We ran r²SCAN on LiBaBi [P-62m] and found that its volume per atom is 34.1 Å3/atom.
We ran r²SCAN on NaCr2O4 [C2/m] and found that its density is 4.43 g/cc, its decomposition energy ΔE<sub>d</sub> (compound minus competing phases) is 63 meV/atom and its cohesive energy per atom is 4.99 eV/atom.
We ran r²SCAN on AuCdGa [P-62m] and found that its shear modulus μ is 13 GPa and its E is 38 GPa.
When LiCo<sub>2</sub>Mn<sub>3</sub>O<sub>8</sub> [Cm] is calculated with r²SCAN, the volume per atom is 9.7 Å3/atom.
When ordered Ba<sub>2.5</sub>Sr<sub>0.5</sub>O<sub>5</sub>C [P2<sub>1</sub>] is calculated with G0W0 from r²SCAN, the min. E<sub>g</sub>^dir (G0W0, r2SCAN start) is 6.12 eV and the difference between the direct and fundamental band gaps (G0W0 from r2SCAN) is 0.15 eV.
We ran r²SCAN on InSb (indium antimonide) [P4<sub>2</sub>/mnm] and found that its formation energy is -0.18 eV/atom. In experiments on InSb (cubic, F-43m), the formation enthalpy is -30.5 kJ/mol (298 K).
We ran r²SCAN on Be2U2TiN5 [C2/m] and found that its volume per atom is 10.4 Å3/atom.
When CsBeF<sub>3</sub> [Pnma] is calculated with r²SCAN+rVV10, the density is 3.78 g/cc, the decomposition energy ΔE<sub>d</sub> (compound minus competing phases) is 5 meV/atom and the cohesive energy per atom is 4.88 eV/atom.
When BaCO<sub>3</sub>·H<sub>2</sub>O [P2<sub>1</sub>/m] is calculated with r²SCAN+rVV10, the density is 3.62 g/cc, the decomposition energy ΔE<sub>d</sub> (compound minus competing phases) is 42 meV/atom and the cohesive energy per atom is 5.17 eV/atom.
When a (20-25) slab of geikielite (magnesium titanate) [R-3] is calculated with r²SCAN, the surface formation energy is 1.33 J/m².
We ran r²SCAN on CeRuSi [P4/nmm] and found that its formation energy is -0.83 eV/atom.
We ran r²SCAN+U on RbFeMoF<sub>6</sub> [I-4m2] and found that its magnetization M is 0.00 Bohr magnetons per atom.
When Cs3LaBr6 [R-3c] is calculated with r²SCAN, the volume per atom is 47.5 Å3/atom.
When CsAu<sub>3</sub>O<sub>2</sub> [P-3m1] is calculated with r²SCAN+rVV10, the density is 8.83 g/cc, the decomposition energy ΔE<sub>d</sub> (compound minus competing phases) is 183 meV/atom and the cohesive energy per atom is 3.41 eV/atom.
When Fe<sub>3</sub>Co<sub>4</sub>RhB<sub>2</sub> [P4/mbm] is calculated with PBE, the density is 8.22 g/cc, the decomposition energy ΔE<sub>d</sub> (compound minus competing phases) is 65 meV/atom, the cohesive energy per atom is 5.44 eV/atom and the D(E<sub>F</sub>) is 0.38 per eV per atom.
When MnTaO2F4 [P1] is calculated with r²SCAN+U, the magnetization M is 0.00 Bohr magnetons per atom.
When KCd [P6<sub>3</sub>/mmc] is calculated with r²SCAN, the magnetization M is 0.00 Bohr magnetons per atom.
When H2BrClO5 [Cm] is calculated with r²SCAN+D4, the formation energy is -0.04 eV/atom.
When LiVO(PO4) [P-1] is calculated with r²SCAN+U, the largest local moment is 0.74 μ_B, the magnetization is 0.00 T and the lowest energy among non-FM spin configurations, referenced to FM is -1 meV per magnetic atom.
We ran r²SCAN on Ca2PbCl6 [P-62m] and found that its r2SCAN high-frequency relative permittivity is 3.86.
When Pr2CoTiO6 [P21/c] is calculated with r²SCAN+U (remark: 4f moments left out), the magnetization M is 0.00 Bohr magnetons per atom.
When NaC<sub>4</sub> [P-3m1] is calculated with r²SCAN+rVV10, the formation energy is 0.04 eV/atom.
When FeSbO4 [Pnc2] is calculated with r²SCAN+U, the volume per atom is 10.9 Å3/atom.
We ran r²SCAN on LaCu2In [Fm-3m] and found that its formation energy is -0.29 eV/atom.